When rhombohedral Cr2S3 (R-3) is calculated with r²SCAN (remark: not the ground state), the net magnetic moment is 1.20 μB/atom.
We ran LAK on WTeO<sub>6</sub> (Pmmn, No. 59) (remark: doubtful: it includes the strain energy of another functional's geometry) and found that its formation energy is -1.50 eV/atom.